Simulation summary

We ran rVV10 on a neutral Se-on-Sb antisite (next to 1 S) in Sb6S2Se2Te5 (P-1) (30-atom cell) and found that its N(E) within ~0.4 eV of E_F is 0.173 states/eV per atom. When a neutral Au-on-Pd antisite (site 3 of 5) in MnPd14Au (P4/mmm) (32-atom cell) is calculated with DFT (r2SCAN), the N(E) within ~0.4 eV of E_F is 1.151 states/eV per atom, the spin polarisation in the vicinity of the Fermi level is -20.96 %, the net μ_spin per cell is 16.76 Bohr magnetons and the maximum spin magnetic moment on a single atom is 4.321 Bohr magnetons. When Ca2IrNi4Sb3 (C222) is calculated with DFT (r2SCAN), the N(E) within ~0.4 eV of E_F is 0.812 states/eV per atom. When iron replacing tungsten in cubic intermetallic V2W (Fd-3m) (12.5% Fe substitution) is calculated with HISS, the N(E) within ~0.4 eV of E_F is 0.307 states/eV per atom, the spin polarisation in the vicinity of the Fermi level is 16.08 %, the net μ_spin per cell is 5.338 Bohr magnetons and the maximum spin magnetic moment on a single atom is 3.689 Bohr magnetons. When cadmium replacing gallium (4-fold site) in tetragonal intermetallic Sr2ZnGa3Al4 (P-4m2) (1 of 12 replaced) is calculated with optB88-vdW, the N(E) within ~0.4 eV of E_F is 0.261 states/eV per atom. We ran BEEF-vdW on trigonal intermetallic ZrCoZn (P31m) and found that its N(E) within ~0.4 eV of E_F is 0.862 states/eV per atom. We ran DFT-PBEsol on the neutral magnesium vacancy (site 1 of 3) in tetragonal magnesium chromium nickel oxide (Mg6CrNiO8) (P4/mmm) (supercell size: 32 atoms) and found that its N(E) within ~0.4 eV of E_F is 0.166 states/eV per atom, its spin polarisation in the vicinity of the Fermi level is -14.42 %, its net μ_spin per cell is 9.097 Bohr magnetons and its maximum spin magnetic moment on a single atom is 2.620 Bohr magnetons. When B2 RhAl is calculated with rVV10, the N(E) within ~0.4 eV of E_F is 0.357 states/eV per atom. When hafnium replacing titanium in cubic intermetallic TiTa6W (Pm-3) (1 of 4 replaced) is calculated with DFT-PBEsol, the N(E) within ~0.4 eV of E_F is 1.022 states/eV per atom. We ran DFT-PBEsol on magnesium replacing titanium in monoclinic intermetallic ZrTi2Ni9 (C2/m) (1 of 6 replaced) and found that its N(E) within ~0.4 eV of E_F is 0.747 states/eV per atom. We ran r2SCAN+rVV10+SOC on monoclinic yttrium iridium silicide (Y2Ir3Si5) (C2/c) and found that its N(E) within ~0.4 eV of E_F is 0.332 states/eV per atom. When a neutral tin-on-zinc antisite defect in rhombohedral intermetallic Rh2ZnSn4 (R-3m) (supercell size: 28 atoms) is calculated with hybrid DFT (HSE06), the N(E) within ~0.4 eV of E_F is 0.335 states/eV per atom. When trigonal ordered HfS0.75SeTe0.25 (P3m1) is calculated with rVV10, the N(E) within ~0.4 eV of E_F is 0.213 states/eV per atom, the G_Hill is 22.52 GPa, the polycrystalline Young's modulus (Hill) is 55.86 GPa, the C11 is 111.7 GPa, the C12 is 23.07 GPa and the C13 is 11.95 GPa. When oxygen replacing nitrogen (site 2 of 4) in trigonal Ta3Nb4C3N4 (P3m1) (8.33% O substitution) is calculated with r2SCAN-L, the N(E) within ~0.4 eV of E_F is 0.443 states/eV per atom. When orthorhombic intermetallic Ca2LaIr (Pnma) is calculated with HSEsol, the N(E) within ~0.4 eV of E_F is 0.631 states/eV per atom. We ran r2SCAN+rVV10 on a neutral Au-on-Hf antisite in Hf4AuS8 (I-4m2) (26-atom cell) and found that its N(E) within ~0.4 eV of E_F is 0.153 states/eV per atom. We ran HISS on Pd substituting for Ni (site 3 of 3) in CrNi7 (P-6m2) (1 in 21) and found that its N(E) within ~0.4 eV of E_F is 0.268 states/eV per atom, its spin polarisation in the vicinity of the Fermi level is 2.15 % and its maximum spin magnetic moment on a single atom is 3.542 Bohr magnetons. When hexagonal Y6Cu6TeSe2 (P-62m) is calculated with DFT (r2SCAN), the N(E) within ~0.4 eV of E_F is 0.590 states/eV per atom and the ΔH_mix relative to Y2Cu2Te (P-6m2) and Y2Cu2Se (P-6m2) is 5.860 meV/atom. When the neutral iridium vacancy in monoclinic intermetallic La2Ir2Ni (C2/m) (supercell size: 30 atoms) is calculated with DFT (r2SCAN), the N(E) within ~0.4 eV of E_F is 0.639 states/eV per atom. When carbon replacing nitrogen in orthorhombic Ti4BN2 (Cmcm) (1 of 12 replaced) is calculated with TM, the N(E) within ~0.4 eV of E_F is 0.480 states/eV per atom. When a neutral S vacancy (site 1 of 4) in TiMo3S8 (Pmm2) (24-atom cell) is calculated with r2SCAN+D3(BJ)-ATM, the N(E) within ~0.4 eV of E_F is 0.205 states/eV per atom. When CoPt3 (Pm-3m) is calculated with HSEsol, the N(E) within ~0.4 eV of E_F is 0.531 states/eV per atom, the spin polarisation in the vicinity of the Fermi level is 0.41 % and the maximum spin magnetic moment on a single atom is 2.451 Bohr magnetons. Experiment gives CoPt3 (Pm-3m) an ordered moment of 1.64 μB (Cu3Au type, for Co, atomically ordered). When niobium replacing zirconium in tetragonal intermetallic Zr2Ag3 (I4/mmm) (1 of 10 replaced) is calculated with hybrid DFT (HSE06), the N(E) within ~0.4 eV of E_F is 0.384 states/eV per atom. We ran rev-vdW-DF2 on arsenic replacing tellurium (site 2 of 4) in trigonal ordered Hf0.5Ti0.5Te2 (P-3m1) (1 of 24 replaced) and found that its N(E) within ~0.4 eV of E_F is 0.393 states/eV per atom.